Calculations on interstitial hydrogen near the interface between amorphous ZrO2 and the underlying amorphous Al2O3 (distance to interface 1 = 1.7 Å, in a-Al2O3, CN(O) = 1 at q = +1, CN(Al) = 1 at q = -1) with TASK (remark: one site in one model; shallow levels aren't counted) yield a stable charge state q at EF = EV (amorphous ZrO2) of 1 e and a defect charge state with the Fermi level at the conduction band edge of amorphous ZrO2 of -1 e.